cubic Al3Sc (Pm-3m), randomly distributed In_Al substitutional defects, concentration 33% on the aluminum sublattice, 25.0 per 100 sites overall; GGA-PBEsol; typical spacing from one indium atom to the closest other indium atom 3.02 angstrom; typical interatomic distance from indium to the closest scandium atom 2.97 angstrom; typical interatomic distance from indium to the closest aluminum atom 2.95 angstrom; typical spacing from one scandium atom to the closest other scandium atom 4.12 angstrom; typical interatomic distance from scandium to the closest aluminum atom 2.90 angstrom; typical spacing from one aluminum atom to the closest other aluminum atom 2.86 angstrom